Computed values

amorphous SiBCN with 8% H (modelled as Si28B24N54C8H10), reaction B-C + H2O → B-OH + H-C of one molecule with one B-C bond, at one 1.64 Å bond picked for a low transition state and for a low product, with the attacked B bonded to 1 N and 2 C, and the leaving C to 2 B and 2 Si at angles of 91°, 117° and 121° to the bond, in the product by r2SCAN+rVV10 (remark: the glass is a bond-switching model; the molecule splits at another bond first) -> d(B–C) between the attacked and leaving atoms 2.99 Å, internuclear distance r between the attacked boron and the oxygen of the attacking molecule 1.36 Å, distance between the attacking molecule's oxygen and the transferring hydrogen 2.50 Å, C···H distance (leaving atom to transferred atom) 1.10 Å